Calculated properties

| Formula | Space group | System | Method | Remark | Result |
|---|---|---|---|---|---|
| ZrRh5Al4 | - | (101) film, about 9 Å thick (on the ordered crystal's own axes) | HSE06 hybrid DFT | - | density of states within about 0.2 eV of the Fermi level 0.300 states/eV per atom |
| lanthanum nickel indium germanide (La3NiIn3Ge2) | No. 189 | (10-10) slab, 19.4 Å thick film | optB88-vdW | - | density of states within about 0.2 eV of the Fermi level 0.552 states/eV per atom |
| NbRh2Al3 | P4/mmm | - | HSEsol+SOC | - | density of states within about 0.2 eV of the Fermi level 0.298 states/eV per atom |
| intermetallic Ti4WCo3 | No. 123 | (110) slab, 4.3 Å thick film | BEEF-vdW | - | density of states within about 0.2 eV of the Fermi level 1.005 states/eV per atom |
| La3ZnN | R-3c | (11-20) surface, 10.6 Å film | r2SCAN meta-GGA | - | density of states within about 0.2 eV of the Fermi level 0.763 states/eV per atom |
| intermetallic Hf6CuZn5 | No. 71 | (001) slab, 13.8 Å thick film | HSE06 hybrid DFT | - | density of states within about 0.2 eV of the Fermi level 0.541 states/eV per atom |
| intermetallic La3Cu | No. 62 | (100) slab, 10.5 Å thick film | BEEF-vdW | - | density of states within about 0.2 eV of the Fermi level 1.482 states/eV per atom |
| intermetallic CoPtCuAl5 | No. 99 | (110) slab, 8.0 Å thick film | HSE06 hybrid DFT | - | density of states within about 0.2 eV of the Fermi level 0.280 states/eV per atom; spin polarisation near the Fermi level -5.27 %; largest spin moment on one atom 1.602 μB |
| intermetallic BaCa | No. 129 | (100) slab, 9.3 Å thick film | HSE06 hybrid DFT | - | density of states within about 0.2 eV of the Fermi level 0.980 states/eV per atom |
| AlC2Nb4P | No. 187 | (11-20) slab, 4.8 Å thick film | DFT (PBEsol) | - | density of states within about 0.2 eV of the Fermi level 0.630 states/eV per atom |
| zirconium titanium nitride (ZrTiN2) | No. 141 | - | HSE06 hybrid DFT | - | density of states within about 0.2 eV of the Fermi level 0.330 states/eV per atom |
| intermetallic Pt4Cu3Sn | No. 139 | (100) slab, 6.0 Å thick film | r2SCAN meta-GGA | - | density of states within about 0.2 eV of the Fermi level 0.612 states/eV per atom |
| Fe4Zn3 | - | (001) film, about 10 Å thick ({100} on the underlying cubic axes), with In for the outermost Zn | WC | - | density of states within about 0.2 eV of the Fermi level 0.762 states/eV per atom; spin polarisation near the Fermi level -0.01 %; largest spin moment on one atom 2.160 μB |
| intermetallic LuCuIn | No. 189 | (10-10) slab, 18.9 Å thick film | r2SCAN meta-GGA | - | density of states within about 0.2 eV of the Fermi level 0.509 states/eV per atom |
| intermetallic Ni3Sn | No. 59 | (001) slab, 13.5 Å thick film | DFT (PBEsol) | - | density of states within about 0.2 eV of the Fermi level 0.899 states/eV per atom |
| tantalum selenide (TaSe2) | No. 64 | 2D form, 2-layer | rVV10 | - | density of states within about 0.2 eV of the Fermi level 0.853 states/eV per atom |
| Zr2CoGa3 | P63/mmc | (10-10) surface, 13.5 Å film | r2SCAN meta-GGA | - | density of states within about 0.2 eV of the Fermi level 0.876 states/eV per atom |
| hafnium germanide (HfGe) | No. 225 | (001) slab, 5.4 Å thick film | HSE06 hybrid DFT | - | density of states within about 0.2 eV of the Fermi level 0.280 states/eV per atom |
| platinum germanide (PtGe2) | No. 225 | (111) slab, 10.4 Å thick film | r2SCAN meta-GGA | - | density of states within about 0.2 eV of the Fermi level 0.367 states/eV per atom |
| intermetallic YAuCuIn | No. 216 | (110) slab, 7.1 Å thick film | r2SCAN meta-GGA | - | density of states within about 0.2 eV of the Fermi level 0.536 states/eV per atom |
| Ti3B4 | Immm | (010) surface, 6.5 Å film | DFT (PBEsol) | - | density of states within about 0.2 eV of the Fermi level 0.706 states/eV per atom |
| intermetallic Np2Ni2In | No. 127 | (100) slab, 7.0 Å thick film | vdW-DF2 | not the ground state | density of states within about 0.2 eV of the Fermi level 1.530 states/eV per atom; spin polarisation near the Fermi level 52.44 %; largest spin moment on one atom 3.822 μB |
| intermetallic NiAg2Al4 | No. 107 | - | r2SCAN meta-GGA | - | density of states within about 0.2 eV of the Fermi level 0.380 states/eV per atom |
| intermetallic LaAu2ZnAl | - | (100) thin film, film thickness ~8 Å | DFT (PBEsol) | - | density of states within about 0.2 eV of the Fermi level 0.708 states/eV per atom |
| WNiAl | Cmmm | - | HSE06 hybrid DFT | - | density of states within about 0.2 eV of the Fermi level 0.399 states/eV per atom |
| Cd4S3Se | No. 12 | (010) slab, 9.6 Å thick film | BEEF-vdW | - | density of states within about 0.2 eV of the Fermi level 0.168 states/eV per atom |
| intermetallic Pt2Al3 | - | (11-20) thin film, around 8 angstroms thick, outermost aluminum swapped out for copper | r2SCAN meta-GGA | - | density of states within about 0.2 eV of the Fermi level 0.405 states/eV per atom |
| intermetallic Ca2MgAg3 | No. 164 | (10-10) slab, 13.0 Å thick film | DFT (PBEsol) | doubtful | density of states within about 0.2 eV of the Fermi level 0.583 states/eV per atom |
| scandium zirconium phosphide (ScZrP2) | No. 123 | (110) slab, 7.9 Å thick film | DFT (PBEsol) | - | density of states within about 0.2 eV of the Fermi level 0.286 states/eV per atom |
| intermetallic CaAuAl2 | No. 63 | - | r2SCAN meta-GGA | - | density of states within about 0.2 eV of the Fermi level 0.283 states/eV per atom |
| intermetallic TaNbAu2 | No. 35 | (010) slab, 8.4 Å thick film | MS-B86bl | - | density of states within about 0.2 eV of the Fermi level 0.757 states/eV per atom |
| PS4Sc5 | No. 71 | (001) slab, 9.1 Å thick film | r2SCAN meta-GGA | - | density of states within about 0.2 eV of the Fermi level 0.674 states/eV per atom |